Calculated properties

| Crystal | Symmetry | Case | Method | Remark | Result |
|---|---|---|---|---|---|
| PtSeTe | P-3m1, #164 | -2.25% [1-100] uniaxial strain, lateral dimensions fixed | HSE06+D3(BJ) | - | near-Fermi-level density of states (DOS, window half-width ≈ 0.2 eV) 0.272 states/eV per atom; strain energy per atom 7.468 meV atom⁻¹; σ_uniaxial (tensile > 0) -5.153 GPa |
| RbKPb2Sb2 | P4mm, #99 | - | vdW-DF2 | - | near-Fermi-level density of states (DOS, window half-width ≈ 0.2 eV) 0.273 states/eV per atom |
| CuGaAl | P4/nmm, #129 | - | WC | - | near-Fermi-level density of states (DOS, window half-width ≈ 0.2 eV) 0.286 states/eV per atom |
| ordered Ti0.5Zr0.5B | Amm2, #38 | lattice parameters set to TiTaB2 values | r2SCAN | - | near-Fermi-level density of states (DOS, window half-width ≈ 0.2 eV) 0.614 states/eV per atom; ⟨v_F⟩ 3.533 10⁵ m/s; direction-averaged Drude plasma frequency 4.951 eV; product of resistivity and electron mean free path, averaged over directions 9.054 10⁻¹⁶ Ω m² |
| Sn5GeSi3C | Cm, #8 | ε_biax = -3% in the (001) plane | LDA | - | near-Fermi-level density of states (DOS, window half-width ≈ 0.2 eV) 0.061 states/eV per atom; strain energy per atom 18.43 meV atom⁻¹; average in-plane normal stress (+ tensile, − compressive) -4.236 GPa |
| SrCa3Rh | Pm-3m | - | LDA+SOC | - | near-Fermi-level density of states (DOS, window half-width ≈ 0.2 eV) 0.863 states/eV per atom |
| Nb5In3 | Cmmm, #65 | - | HSE12s | - | near-Fermi-level density of states (DOS, window half-width ≈ 0.2 eV) 0.483 states/eV per atom |
| MgIn | P4/mmm, #123 | - | HSE06 | - | near-Fermi-level density of states (DOS, window half-width ≈ 0.2 eV) 0.355 states/eV per atom; ⟨v_F⟩ 14.02 10⁵ m/s |
| D022 VAl3 | - | -1.6% uniaxial strain parallel to [100] | LDA | - | near-Fermi-level density of states (DOS, window half-width ≈ 0.2 eV) 0.246 states/eV per atom; ⟨v_F⟩ 2.040 10⁵ m/s; strain energy per atom 2.245 meV atom⁻¹; σ_uniaxial (tensile > 0) -3.157 GPa |
| Hf2MoCu | Fm-3m, #225 | - | PBEsol | - | near-Fermi-level density of states (DOS, window half-width ≈ 0.2 eV) 0.701 states/eV per atom; ⟨v_F⟩ 4.138 10⁵ m/s; polycrystalline shear modulus in the Voigt-Reuss-Hill approximation 64.24 GPa; modulus of elasticity (Hill average) 170.2 GPa; elastic constant C11 226.8 GPa; elastic constant C12 129.2 GPa |
| Mg2CuGa3 | Pmm2 | - | HSE12+SOC | doubtful: the k-mesh, or the interpolation on it, may be too coarse | near-Fermi-level density of states (DOS, window half-width ≈ 0.2 eV) 0.233 states/eV per atom |
| Sc2ZrAlN | P4/mmm, #123 | - | PBEsol | - | near-Fermi-level density of states (DOS, window half-width ≈ 0.2 eV) 0.492 states/eV per atom; polycrystalline shear modulus in the Voigt-Reuss-Hill approximation 91.65 GPa; modulus of elasticity (Hill average) 222.6 GPa; elastic constant C11 254.7 GPa; elastic constant C12 55.72 GPa; elastic constant C13 65.66 GPa |